{"formula": "CdMg₅", "sg": "Amm2", "xc": "GGA-PBEsol", "calculated electronic band gap [eV]": 0.00}